DFT results

Crystal & Symmetry & System & Theory & Remark & Result \\
\hline
amorphous AlF3 & - & reaction Al* + F* + CH4(g) → Al(CH3)* + HF(g) at a top Al atom (originally bonded to 5 F), 1.39 nm² cell & r²SCAN+rVV10 & not checked against measurements; one site of one small amorphous model & reaction energy of ligand uptake 1.95 eV \\
gas-phase reaction Ta(NtBu)Br3 → Ta(NtBu)Br2 + Br & - & - & PBE0-D3(BJ) & - & Ta-Br internuclear distance to the outgoing ligand in the undissociated reactant 2.433 Å; cumulative Wiberg-Mayer bond order of the leaving ligand to the remaining fragment 0.99; compliance-based force constant of the bond that breaks 225 N/m; Bader charge of the leaving ligand in the reactant -0.55 e; non-ZPE-corrected dissociation energy to fragments in their unrelaxed geometries 452 kJ/mol \\
aluminium nitride & - & antisite Al on the N sublattice (Al_N), charge -1, spin 1/2, about Cs symmetry, nucleus: Al with 3 N at 1.87 to 1.91 Å and 1 Al at 2.27 Å, 2.27 Å from the atom with the most spin, mean of 2 alike & DD-PBE0 on HSE06 geometries & the isotropic part lacks core polarization & isotropic component of the aluminum-27 hyperfine interaction 222 MHz; axial part b of the aluminum-27 hyperfine interaction (A∥ = A_iso + 2b) 22.2 MHz \\
amorphous InGaZnO4 (cooled at 3 K/ps) & - & H atom (neighbours Zn at 1.81 Å (which has 4 O), Zn at 1.97 Å (4 O), Ga at 2.03 Å (5 O); nearest O at 2.54 and 2.55 Å) at interstitial H (charge -1; as H on metal; nearest metals Zn at 1.8 Å, Zn at 2.0 Å, Ga at 2.0 Å, Ga at 2.8 Å and Zn at 3.1 Å) & DFT (r2SCAN) & such values missed their lab check, which had only other elements; a learned potential made the glass; usually not the lowest form at this charge & nuclear quadrupole coupling constant C_Q of ²H 0.030 MHz; electric-field-gradient (EFG) asymmetry η 0.59 \\
gas-phase dissociative ionization e⁻ + EtCOMe → CH3CHC(O)CH3⁺ (rearranged) + H + 2 e⁻ & - & parent molecule: 2-butanone & ωB97M-V//ωB97X-D3(BJ) & - & 0 K thermochemical limit for the reaction 10.72 eV \\
cubic cobalt monosilicide & P2_13 & free-standing (100) slab, 1.1 nm thick,, 20 atomic planes, top and bottom Co/Si-terminated and truncated 0.87 Å above the next Co/Si plane, ordered F adatoms on the top face at a coverage of 5.2 nm⁻², 300 K, in-plane transport along the less conducting <100> axis & DFT (r2SCAN) & not checked against measurements; magnetic here, unlike the bulk, perhaps spuriously; functionals differ widely on its moments & G_ball/W 2.52 G₀/nm; Sharvin conductance per unit area 0.178 ×10¹⁵ S/m²; specific ballistic conductance (G/A) divided by its bulk value 2.71; CRTA conductivity divided by the bulk value at identical τ 2.72; relative contribution of the majority spin channel to the total ballistic conductance 48 %; G_bal/G_bal,clean along the same crystal direction 1.08 \\
amorphous SiO2 with 4.1×10¹⁴ OH/cm² & - & reaction Ru(PhEt)(Et-chd) → Ru(PhEt)* + Et-chd (with further changes of bonds; Ru(PhEt)(Et-chd) = (1-ethyl-1,4-cyclohexadiene)(ethylbenzene)ruthenium), lateral cell area: 1.45 nm² & optB88-vdW//r²SCAN+rVV10 & not checked against measurements; one patch of a glass that a learned potential made; other bonds change too; the slab has a lower form & energy of the separated products relative to the separated reactants 0.59 eV \\
bilayer of a-Al2O3 on top of a-SiO2 & - & O atom (bonded to 1 Si at 1.59 Å and 1 Al at 1.71 Å with an angle of 119°; 2.7 Å from the defect's centre; 0.4 Å into the amorphous SiO2 from the interface) at an O vacancy (charge +2; 1.2 Å into the amorphous Al2O3 from the interface) in a stack & HSE06 ΔSCF & atoms' shifts narrowly missed their lab check; one small model of the interface; includes a wider rearrangement of the stack; includes this model's interface dipole & O 1s chemical shift from the average binding energy in the bulk-like region of the amorphous Al2O3 in the absence of the defect 0.74 eV \\
PSG with a 1:8 P:Si atomic ratio (modeled as Si32P4O74) & - & reaction P=O + NH3 → P(NH2)-OH of one molecule with one P=O bond, at one 1.46 Å bond picked as typical, with the attacked P bonded to O at 1.46, O at 1.55, O at 1.57 and O at 1.57 Å, and the double bond's O to 1 P, with the molecule beside it, before it reacts & r²SCAN+rVV10 & the glass is a bond-switching model; other bonds change too & atoms-in-molecules (AIM) charge on the P undergoing attack 3.78 e; partial charge on the double bond's oxygen from Bader analysis -1.49 e; QTAIM charge of the molecule's N atom -1.32 e; Bader effective charge of the H atom that undergoes transfer 0.46 e \\
Si(100)-(2×1), with one H on each dimer atom & - & etch step (*O)(*Si)(*SiH)SiH + H(g) → (*O)(*SiH)SiH2 + *Si• (H• breaking the Si-Si back bond; O inserted in one of its back bonds), 1.18 nm² cell & r²SCAN+rVV10 & - & zero-point term in the energy of reaction, referenced to the separated reactants 0.20 eV \\
adsorbate-free Al (111) facet & - & N atom (bonded to 2 H, and to 2 Al of the surface) of intact adsorbed NH2, surface concentration Γ = 0.91 nm⁻² & PBEsol ΔSCF on r²SCAN+rVV10 geometries & not checked against measurements & N 1s BE shift from N with 3 bonded H neighbors in NH3 vapor (WF of the adsorbate-free surface added) -2.62 eV \\
amorphous Ga2O3 & - & O atom (of a hydroxyl; neighbours Ga at 1.90 Å (which has 5 O), Ga at 2.01 Å (6 O); H at 0.969 Å; 0.97 Å from the defect) at interstitial H (charge +1; as a hydroxyl; nearest metals Ga at 2.3 Å, Ga at 2.6 Å, Ga at 2.7 Å, Ga at 2.8 Å and Ga at 2.9 Å), 1 eV broadening, energy scale calibrated to ZnO's measured peak & LAK with a full core hole on r²SCAN geometries & such values missed their lab check; a learned potential made the glass; includes a lasting rearrangement of the glass & O K-edge XANES onset energy at σ = 0.25 Mb 533.90 eV; normalized first moment of the O K-edge XAS spectrum over 528–548 eV 539.64 eV; O K-edge NEXAFS peak position (1st of 2) 536.0 eV; E_peak (O K-edge XAS, 2nd of 2 peaks) 541.7 eV \\